r2SCAN run on Hf2MoRu in P4/mmm, tetragonal finished: formation energy per atom = -0.41 eV/atom
PBEsol run on NaAg2Cl3(100) in I4/mmm, tetragonal, d_slab = 7.8 Å finished: electron affinity = 3.67 eV
PBEsol run on Ti6C3N2 in C2/m, monoclinic finished: near-Fermi-level density of states (DOS, window half-width ≈ 0.4 eV) = 0.351 states/eV per atom
HSE06+D3(BJ) run on SnAsSe3 in P6_3mc, hexagonal, 2D slab, 3 layers thick finished: near-Fermi-level density of states (DOS, window half-width ≈ 0.2 eV) = 0.413 states/eV per atom